At the r2SCAN level, BaGeF6 (Fm-3m) shows a mean electron mass of 0.65 electron masses. According to r2SCAN+rVV10, TeSe2 (C2) has a shear modulus of 13.4 GPa, a Young's modulus of 33.4 GPa, a Poisson ratio of 0.25, a density of 5.49 g/cm³, a hydrostatic bulk modulus of 17.4 GPa and a universal anisotropy index of 5.9. At the r2SCAN level, Sr2AuSn (P21/m) shows a width of hyperbolic range of 0.23 eV and a mean interband ε2 from 800 to 2500 nm of 15. According to r2SCAN+rVV10, Na3Tm2ScTe6 (C2/m) has an electron density of states mass of 1.5 m_e, an effective density of conduction states at 300 K of 4.4e+19 per cm³, a distance to the next conduction band of 0.20 eV, a hole mass of 0.47 m_e, a hole density of states mass of 1.0 m_e and an effective density of valence states at 300 K of 2.5e+19 per cm³. According to r2SCAN+rVV10, TiTeSe4 (C2/m) has an elastic constant (C44) of 41.3 GPa, an elastic constant (C55) of 11.4 GPa, an elastic constant (C66) of 5.4 GPa, an elastic constant (C15) of -0.3 GPa, an elastic constant (C25) of -2.0 GPa and an elastic constant (C35) of -14.7 GPa. According to r2SCAN, Li7NpS6 (R3) has a nearest neighbours (Li–S) of 2.39 Å and a nearest neighbours (Np–S) of 2.61 Å. According to r2SCAN, Zr2Ni9Al (P4/mmm) has a mean Bader basin volume (Zr) of 11.9 Å³, a mean Bader basin volume (Ni) of 13.0 Å³ and a mean Bader basin volume (Al) of 5.4 Å³. At the r2SCAN level, Dy3Ga5 (Pnma) shows a resistivity times mean free path along worst axis of 37.8 ×10⁻¹⁶ Ω m².